Calculations on WTe₃O₁₂ in Pmm2, #25 with r2SCAN+rVV10 (remark: doubtful) yield an average DOS within approximately ±0.4 eV of the Fermi level of 0.114 states/eV per atom.
Calculations on Ru₅Co₃Al₈ in Pmmm, #47 with SCAN yield an average DOS within approximately ±0.4 eV of the Fermi level of 0.498 states/eV per atom.
Calculations on Hf₂ZrTaSe₈ in P2/m, #10 (+0.5% uniaxial deformation along [010]) with r2SCAN (remark: doubtful) yield an average DOS within approximately ±0.4 eV of the Fermi level of 0.243 states/eV per atom.
Calculations on La₄B₂N₅ in C2/m, #12 (-0.8% uniaxial deformation along [100]) with PBEsol yield an average DOS within approximately ±0.4 eV of the Fermi level of 0.142 states/eV per atom, a total energy per atom referenced to zero strain of 0.674 meV/atom and a uniaxial stress σ (positive in tension) of -1.831 GPa.
With PBEsol, we obtain for MgHgTe₂ in Fd3̄m, #227 an average DOS within approximately ±0.4 eV of the Fermi level of 0.441 states/eV per atom and a relative energy E_rel (reference: P4/mmm ordering) of 57.91 meV/atom.
With PBE, we obtain for Sn4SSeTe6 in Pm (on the lattice of Mo4SSeTe6) (remark: doubtful: the cells may differ in a second way, such as a distortion that only some of them made, so their differences needn't come from the stated change) an average DOS within approximately ±0.4 eV of the Fermi level of 0.570 states/eV per atom.
With r2SCAN+rVV10, we obtain for FeCu₃ in P4/mmm, #123 an average DOS within approximately ±0.4 eV of the Fermi level of 0.687 states/eV per atom and a largest local spin magnetic moment μ_spin of 3.050 μB.
With PBE, we obtain for ReMoO6 in Cmmm (+1.5% biaxial strain in the (100) plane) (remark: doubtful) an average DOS within approximately ±0.4 eV of the Fermi level of 0.228 states/eV per atom and a total energy per atom referenced to zero strain of 9.226 meV/atom.